Calculated properties

- Nb3Al [Pm-3n], free-standing 1.09 nm thick (111) film, 15 atomic layers, both faces Al-terminated, 300 K, current along [1-21]: PBEsol + non-self-consistent spin-orbit coupling on rescaled r2SCAN geometries (remark: not checked against measurements) ballistic electrical conductance per unit transverse length 3.21 G₀/nm, Sharvin conductance per unit cross section GSh/A 0.230 ×10¹⁵ S/m², conductance per unit cross section relative to bulk in the ballistic limit 0.245, conductivity ratio σ/σ_bulk assuming equal, constant relaxation times 0.112
- Pt-Al compound PtAl₂ [#225], free-standing (110) slab, 0.83 nm thick,, 4-layer slab at 300 K, current in the [001] direction: PBEsol on rescaled r2SCAN geometries (remark: not checked against measurements) width-normalized ballistic conductance at ΔEF = -0.2 eV 7.08 G₀/nm, width-normalized ballistic conductance at ΔEF = -0.1 eV 7.38 G₀/nm, width-normalized ballistic conductance at ΔEF = +0.1 eV 6.31 G₀/nm, width-normalized ballistic conductance at ΔEF = +0.2 eV 7.22 G₀/nm
- AuAl2 [Fm-3m], free-standing 2.9 nm thick (100) film, 19 atomic layers, both faces Al-terminated, 300 K, current along [011]: PBEsol + non-self-consistent spin-orbit coupling on rescaled r2SCAN geometries (remark: not checked against measurements) ballistic electrical conductance per unit transverse length 23.4 G₀/nm, Sharvin conductance per unit cross section GSh/A 0.625 ×10¹⁵ S/m², conductance per unit cross section relative to bulk in the ballistic limit 0.940, conductivity ratio σ/σ_bulk assuming equal, constant relaxation times 0.683
- palladium silicide PdSi [#62], free-standing (100) slab, 0.84 nm thick,, slab of 12 atomic planes cleaved to leave Si 0.97 Å above the underlying Pd plane on each face, conduction along [010] at 300 K: PBEsol + non-self-consistent spin-orbit coupling on rescaled r2SCAN geometries (remark: not checked against measurements) width-normalized ballistic conductance at ΔEF = -0.2 eV 6.08 G₀/nm, width-normalized ballistic conductance at ΔEF = -0.1 eV 5.51 G₀/nm, width-normalized ballistic conductance at ΔEF = +0.1 eV 5.51 G₀/nm, width-normalized ballistic conductance at ΔEF = +0.2 eV 4.93 G₀/nm
- Pt-Al compound Pt₂Al₃ [#164], free-standing (011̄2) slab, 0.63 nm thick,, 9-layer slab at 300 K, current in the [011̄1̄] direction: PBEsol + non-self-consistent spin-orbit coupling on rescaled r2SCAN geometries (remark: not checked against measurements) width-normalized ballistic conductance at ΔEF = -0.2 eV 3.48 G₀/nm, width-normalized ballistic conductance at ΔEF = -0.1 eV 3.42 G₀/nm, width-normalized ballistic conductance at ΔEF = +0.1 eV 2.69 G₀/nm, width-normalized ballistic conductance at ΔEF = +0.2 eV 2.11 G₀/nm
- Al-Ir compound Al₃Ir [#194], free-standing (0001) slab, 3.1 nm thick,, 24 atomic layers, Al termination top and bottom, bulk-truncated d12 = 1.32 Å to the mixed Al/Ir layer, 300 K, I ∥ [112̄0]: DFT (r2SCAN) (remark: not checked against measurements; magnetic here, unlike the bulk, perhaps spuriously) ballistic electrical conductance per unit transverse length 11.2 G₀/nm, Sharvin conductance per unit cross section GSh/A 0.282 ×10¹⁵ S/m², conductance per unit cross section relative to bulk in the ballistic limit 1.20, conductivity ratio σ/σ_bulk assuming equal, constant relaxation times 1.33, G↑/(G↑ + G↓) in the ballistic limit (↑ = majority spin) 58 %
- molybdenum silicide MoSi₂ [#139], free-standing (101) slab, 1.19 nm thick,, 12 atomic planes, both sides ending in Si 0.99 Å above the adjacent Mo plane as cut, ordered F overlayer adsorbed on the upper side at 7.4 atoms nm⁻², current in the [010] direction at 300 K: DFT (r2SCAN) (remark: not checked against measurements) width-normalized ballistic conductance at ΔEF = -0.2 eV 5.56 G₀/nm, width-normalized ballistic conductance at ΔEF = -0.1 eV 4.79 G₀/nm, width-normalized ballistic conductance at ΔEF = +0.1 eV 3.81 G₀/nm, width-normalized ballistic conductance at ΔEF = +0.2 eV 3.18 G₀/nm
- Co [#194], free-standing (0001) slab, 1.19 nm thick,, slab of 6 atomic layers, ordered O adlayer (9.6 atoms/nm²) on the top surface, 300 K, transport along [11̄00]: r2SCAN on rescaled PBEsol geometries (remark: not checked against measurements) width-normalized ballistic conductance at ΔEF = -0.2 eV 12.5 G₀/nm, width-normalized ballistic conductance at ΔEF = -0.1 eV 12.1 G₀/nm, width-normalized ballistic conductance at ΔEF = +0.1 eV 13.3 G₀/nm, width-normalized ballistic conductance at ΔEF = +0.2 eV 14.4 G₀/nm
- Os-Al compound Os₂Al₃ [#139], free-standing (101) slab, 1.88 nm thick,, atomic layers: 31, termination: Al on both faces, as-cut spacing to next Al layer: 0.59 Å, temperature: 300 K, transport direction: [11̄1̄]: DFT (r2SCAN) (remark: not checked against measurements; magnetic here, unlike the bulk, perhaps spuriously; functionals differ widely on its moments) ballistic electrical conductance per unit transverse length 5.03 G₀/nm, Sharvin conductance per unit cross section GSh/A 0.207 ×10¹⁵ S/m², conductance per unit cross section relative to bulk in the ballistic limit 0.691, conductivity ratio σ/σ_bulk assuming equal, constant relaxation times 0.491, G↑/(G↑ + G↓) in the ballistic limit (↑ = majority spin) 50 %
- Os-Al compound OsAl [#221], free-standing (110) slab, 1.48 nm thick,, 7-layer slab at 300 K, current in the [11̄0] direction: RPBE on rescaled r2SCAN geometries (remark: not checked against measurements) width-normalized ballistic conductance at ΔEF = -0.2 eV 18.9 G₀/nm, width-normalized ballistic conductance at ΔEF = -0.1 eV 18.2 G₀/nm, width-normalized ballistic conductance at ΔEF = +0.1 eV 17.2 G₀/nm, width-normalized ballistic conductance at ΔEF = +0.2 eV 16.0 G₀/nm
- Al-Zr compound Al₃Zr [#139], free-standing (110) slab, 1.27 nm thick,, D0₂₃ structure, 9 atomic layers, Al-terminated on both faces, 300 K, current along [11̄0]: PBEsol + non-self-consistent spin-orbit coupling on rescaled r2SCAN geometries (remark: not checked against measurements) width-normalized ballistic conductance at ΔEF = -0.2 eV 4.79 G₀/nm, width-normalized ballistic conductance at ΔEF = -0.1 eV 4.34 G₀/nm, width-normalized ballistic conductance at ΔEF = +0.1 eV 4.26 G₀/nm, width-normalized ballistic conductance at ΔEF = +0.2 eV 4.49 G₀/nm
- Cu-Al compound CuAl₂ [#140], free-standing (100) slab, 0.8 nm thick,, atomic layers: 8, termination: Al on both faces, as-cut spacing to next Al layer: 1.09 Å, adsorbate: ordered N on top face, coverage: 3.5 atoms/nm², temperature: 300 K, transport direction: [010]: PBEsol on rescaled r2SCAN geometries (remark: not checked against measurements; partly reconstructed from the ideal cut) width-normalized ballistic conductance at ΔEF = -0.2 eV 5.00 G₀/nm, width-normalized ballistic conductance at ΔEF = -0.1 eV 5.65 G₀/nm, width-normalized ballistic conductance at ΔEF = +0.1 eV 5.20 G₀/nm, width-normalized ballistic conductance at ΔEF = +0.2 eV 4.80 G₀/nm